DFT results

According to r2SCAN on r2SCAN+rVV10 geometries, a free-standing ZrO2 slab (parent phase: polar orthorhombic Pca21, orientation: (001), cation layers: 6) (c as the polar axis, each termination takes up 1 HCl per cell of area 27 Å², terminations named for their as-cleaved polarity) (remark: not checked against measurements; the film left that phase as it relaxed, and what it became depends on the search) has an excess energy per surface area (mean of both faces, relative to the crystal and free HCl at 0 K) of 0.285 J/m² and an energy relative to the bulk monoclinic (P21/c) phase and free HCl at 0 K of 129.2 meV per cation.
At the one-shot HSE06 on r2SCAN+rVV10 orbitals and geometries level, a free-standing Hf0.5Zr0.5O2 slab (parent phase: polar orthorhombic Pca21, orientation: (101), cation layers: 8) ([001] polar axis, layer-by-layer Hf/Zr ordering, peroxide-type O adsorption on both faces (3 added O per face per 37 Å²)) (remark: not checked against measurements; includes the effect of the field from its faces' net charge) shows an excess energy per surface area (mean of both faces, relative to the crystal and free O2 at 0 K) of 2.374 J/m² and an energy relative to the bulk monoclinic (P21/c) phase and free O2 at 0 K of 747.7 meV per cation.